At the r²SCAN level, a neutral N interstitial in Ta3W (P4/mmm) (32-atom cell, W-rich) shows a formation energy of -2.17 eV.
At the vdW-DF2 level, a neutral Se interstitial in Rb2SeF4Br2 (I4/mmm) (36-atom cell, from the pure elements) (remark: doubtful: it includes the strain energy of another functional's geometry) shows a formation energy of 1.34 eV.
According to r²SCAN+SOC, a neutral Sb-on-Ge antisite defect in Sr5Ge2Sb (Fmmm) (32-atom supercell, referenced to the pure elements) (remark: doubtful: it includes the strain energy of another functional's geometry) has a formation energy of -0.72 eV.
At the r²SCAN level, a neutral Ti-on-Ga antisite defect in Mg-Ti-Ga compound MgTiGa2 (P4/mmm) (32-atom supercell, referenced to the pure elements) shows a formation energy of 0.88 eV.
At the r²SCAN level, a neutral In vacancy in Zr4InGeN2 (P-6m2) (32-atom cell, from the pure elements) (remark: doubtful) shows a formation energy of 2.66 eV.
At the GGA-PBEsol level, a neutral Ge-site vacancy in Zr3Ti3Ge2Si (P31m) (27-atom supercell, referenced to the pure elements) shows a formation energy of 4.33 eV.
According to r²SCAN, a neutral Ca-site vacancy in CaLa3Se4 (calcium lanthanum selenide) (Pm-3m) (32-atom supercell, referenced to the pure elements) has a formation energy of 1.34 eV.
At the r²SCAN level, a neutral Ti-site vacancy in orthorhombic TiNiSi (24-atom supercell, referenced to the pure elements) shows a formation energy of 3.78 eV.
According to PET-MAD-S 1.6 (machine-learned potential), a neutral Te-site vacancy (3-fold site) in Hf3PTe3 (P21/m) (28-atom supercell, referenced to the pure elements) has a formation energy of 3.15 eV.
At the optB88-vdW level, a neutral Te-on-W antisite defect (site 1 of 4) in TaW4S9Te (R3m) (45-atom supercell, referenced to the pure elements) (remark: doubtful: it includes the strain energy of another functional's geometry) shows a formation energy of 6.28 eV.
According to r²SCAN+D4, a neutral Al vacancy (next to 2 As and 2 Sb) in In3Al2AsSb4 (Imm2) (30-atom cell, from the pure elements) (remark: doubtful: it includes the strain energy of another functional's geometry) has a formation energy of 3.24 eV.
According to r²SCAN+rVV10+SOC, a neutral P-site vacancy (site 1 of 6) in ordered InP0.75As0.25 (Pm) (32-atom supercell, referenced to the pure elements) (remark: doubtful: it includes the strain energy of another functional's geometry) has a formation energy of 2.82 eV.
At the optPBE-vdW level, a neutral Pd-on-Ga antisite in ZrPd5Ga (P4/mmm) (28-atom cell, from the pure elements) shows a formation energy of 2.92 eV.
According to HSE, a neutral O-site vacancy (site 1 of 2) in CdIn2SnO6 (cadmium indium tin oxide) (R3) (30-atom supercell, referenced to the pure elements) (remark: doubtful: it includes the strain energy of another functional's geometry) has a formation energy of 3.89 eV.
According to r²SCAN, a neutral Al-site vacancy (site 1 of 3) in ordered In0.25Al0.75As (P-4m2) (32-atom supercell, referenced to the pure elements) has a formation energy of 4.39 eV.
At the GGA-PBEsol level, a neutral N-site vacancy in HfMoN (hafnium molybdenum nitride) (P3m1) (27-atom supercell, referenced to the pure elements) (remark: doubtful) shows a formation energy of 3.13 eV.
According to SevenNet-0 (machine-learned potential), a neutral K-site vacancy in K2LaRuO6 (potassium lanthanum ruthenium oxide) (Fm-3m) (30-atom supercell, referenced to the pure elements) has a formation energy of 3.82 eV.
According to r²SCAN, a neutral In-site vacancy in ScIn2Hf4N7 (scandium indium hafnium nitride) (C2/m) (28-atom supercell, referenced to the pure elements) has a formation energy of -2.29 eV.
At the GGA-PBEsol level, a neutral La-site vacancy in ordered LaGa0.5Al3.5 (P-4m2) (30-atom supercell, referenced to the pure elements) shows a formation energy of 3.26 eV.
According to GGA-PBEsol, a neutral vanadium-site vacancy (14-fold site) in V5GaB2 (vanadium gallium boride) (I4/mcm) (32-atom supercell, referenced to the pure elements) has a formation energy of 3.41 eV.
At the r²SCAN level, a neutral Co-on-La antisite defect in Mg-La-Y-Co compound MgLa2YCo (P4/mmm) (30-atom supercell, referenced to the pure elements) shows a formation energy of 1.85 eV.
At the r²SCAN level, neutral interstitial Te in La5Zn2Te (lanthanum zinc telluride) (I4/mcm) (32-atom supercell, referenced to the pure elements) (remark: doubtful) shows a formation energy of -1.69 eV.
According to r²SCAN+rVV10, a neutral S-site vacancy (site 2 of 2) in ZrPt2S2Te4 (P3m1) (36-atom supercell, referenced to the pure elements) has a formation energy of 1.55 eV.
At the rev-vdW-DF2 level, a neutral S-site vacancy (site 4 of 4) in ordered Sn0.5Ge0.5S0.5Se0.5 (Pm) (32-atom supercell, referenced to the pure elements) (remark: doubtful) shows a formation energy of 1.72 eV.
According to LDA, a neutral Si-site vacancy (site 1 of 4) in Ge5Si2 (Cm) (42-atom host supercell, Ge-rich regime) (remark: doubtful: it includes the strain energy of another functional's geometry) has a formation energy of 2.87 eV.
According to OFR2, a neutral Pd-on-Hf antisite defect (20-fold site) in Hf-Pd-Al compound Hf3Pd2Al7 (C2/m) (36-atom supercell, referenced to the pure elements) (remark: doubtful: it includes the strain energy of another functional's geometry) has a formation energy of 1.82 eV.
At the MACE-MPA-0 (machine-learned potential) level, a neutral Cl-site vacancy in Sn2F3Cl (P213) (24-atom supercell, referenced to the pure elements) shows a formation energy of 2.13 eV.
At the GGA-PBEsol level, a neutral Te-on-Se antisite defect (site 3 of 3) in Pb7S3Se3Te (P1) (28-atom supercell, referenced to the pure elements) shows a formation energy of 0.52 eV.
According to BLYP, a neutral S-site vacancy (next to 5 Ca and 1 Sr) in ordered Sr0.2Ca0.8S (C2/m) (30-atom supercell, referenced to the pure elements) (remark: doubtful: it includes the strain energy of another functional's geometry) has a formation energy of 5.43 eV.
According to SCAN+rVV10, neutral interstitial Sn in Fe-Sn compound Fe3Sn4 (C2/m) (28-atom host supercell, Fe-rich regime) (remark: doubtful: it includes the strain energy of another functional's geometry) has a formation energy of 2.44 eV.
At the LDA level, a neutral H interstitial in Ba4SbS2 (P21/m) (28-atom cell, from the pure elements) (remark: doubtful: it includes the strain energy of another functional's geometry) shows a formation energy of -1.50 eV.
According to GGA-PBEsol, a neutral Nb-on-Ta antisite defect (site 2 of 2) in V2NbTa2C5 (vanadium niobium tantalum carbide) (R3m) (40-atom supercell, referenced to the pure elements) has a formation energy of 0.09 eV.